DFT results

Formula & Space group & System & Method & Remark & Result \\
\hline
MgSn2ZnSe4 & P-42m & - & PET-OMat-S (machine-learned potential) & doubtful: the cell is unstable against strain in DFT & elastic constant C11 39.19 GPa; elastic constant C12 32.88 GPa; elastic constant C13 35.12 GPa; elastic constant C33 54.39 GPa; elastic constant C44 -31.53 GPa \\
LiNbSe3 & R3c & - & r2SCAN meta-GGA & - & lowest optical phonon at the zone centre (negative if imaginary) 51.54 cm⁻¹ \\
ZnFe$_{3}$ & Pm$\bar{3}$m & - & r2SCAN meta-GGA & - & lowest optical phonon at the zone centre (negative if imaginary) 199.1 cm⁻¹ \\
Ru$_{2}$MnAs & Fm$\bar{3}$m & - & PBEsol+DMFT & - & largest lasting moment of a d shell in the paramagnet 3.529 μB; largest instantaneous moment of a d shell 3.692 μB \\
SnGeSi$_{4}$ & I$\bar{4}$m2 & under biaxial strain of -1.5% in the (001) plane & HSE06 hybrid DFT & - & calculated band gap 0.76 eV \\
ScNbO4 & Cmc21 & +1.6% biaxial strain in the (001) plane & HSE06+BSE & - & binding energy of the lowest direct exciton 0.551 eV; refractive index at 589 nm with excitons 2.289 \\
InLaO$_{3}$ & P6$_{3}$/mmc & under biaxial strain of -1.2% in the (0001) plane & WC & - & calculated band gap 2.17 eV \\
In$_{2}$Rh$_{3}$S$_{2}$ shandite & - & - & PET-OMAD-S (machine-learned potential) & - & volume 17.4 Å³ per atom \\
Bi$_{2}$S$_{2}$Se & R$\bar{3}$m & +1.6% uniaxial strain parallel to [1$\bar{1}$00] & r2SCAN+D3(BJ) & - & volume 27.2 Å³ per atom \\
LiIr$_{2}$Y$_{2}$ & Immm & - & PET-OMat-S (machine-learned potential) & - & bulk modulus 90 GPa \\
ScZrN2 & P4/mmm & -1% uniaxial strain along [110] & DFT (PBEsol) & without LO-TO splitting & top optical phonon 538 cm⁻¹ \\
LiMgN3O6 & R3m & - & DFT (PBEsol) & doubtful & hole mass (harmonic mean over directions) 2.513 m_e \\
SnCuLiMgS$_{4}$ & I$\bar{4}$ & +3% (001) biaxial strain, out-of-plane dimension fixed & DFT (PBEsol) & - & calculated smallest direct gap 0.795 eV \\
MgGaZn$_{2}$Li & I$\bar{4}$m2 & - & AM05 & - & density of states within about 0.2 eV of the Fermi level 0.454 states/eV per atom \\
Fe$_{2}$ErSi$_{2}$ & I4/mmm & under biaxial strain of -1% in the (001) plane & r2SCAN meta-GGA & doubtful: it relaxed to a cell whose proportions differ from the given one's by over 8% & density of states within about 0.2 eV of the Fermi level 1.289 states/eV per atom; spin polarisation near the Fermi level -70.14 %; largest spin moment on one atom 2.687 μB; energy relative to the unstrained cell 40.87 meV/atom; mean in-plane stress, positive in tension -1.153 GPa \\
AlZn$_{2}$Cu & I$\bar{4}$m2 & - & HSE06 hybrid DFT & - & lowest optical phonon at the zone centre (negative if imaginary) 125.6 cm⁻¹ \\
NbTa$_{2}$AsP$_{2}$ & Amm2 & -1% uniaxial strain parallel to [001] & MACE-MPA-0 (machine-learned potential) & - & energy relative to the unstrained cell 1.125 meV/atom; uniaxial stress, positive in tension -2.262 GPa \\
PtWS$_{3}$Te & P3m1 & - & rVV10 & - & shear modulus (Hill average) 25.24 GPa; Young's modulus (Hill average) 64.01 GPa; elastic constant C11 130.2 GPa; elastic constant C12 30.32 GPa; elastic constant C13 23.98 GPa; elastic constant C33 47.29 GPa \\
B$_{5}$N$_{4}$Sb & I$\bar{4}$ & - & r2SCAN meta-GGA & - & hole mass (harmonic mean over directions) 0.839 m_e; shear modulus (Hill average) 187.7 GPa; Young's modulus (Hill average) 439.3 GPa; elastic constant C11 474.4 GPa; elastic constant C12 31.31 GPa \\
Au$_{2}$LaGe$_{2}$ & I4/mmm & - & HSE06 hybrid DFT & - & volume 20.8 Å³ per atom \\
GaHg$_{2}$CuTe$_{3}$S & Cm & +3.6% (001) biaxial strain, out-of-plane dimension fixed & HSE06 hybrid DFT & - & calculated band gap 0.57 eV \\
AlCuLa & Imm2 & - & HSE06 hybrid DFT & - & density of states within about 0.4 eV of the Fermi level 0.517 states/eV per atom \\
BeZn4S5 & I-4m2 & +2.4% biaxial strain in the (001) plane & HISS & without LO-TO splitting & top optical phonon 560 cm⁻¹ \\
ZnSr$_{2}$PAs & Cmc2$_{1}$ & - & HSEsol & - & mean electron mass 0.18 electron masses \\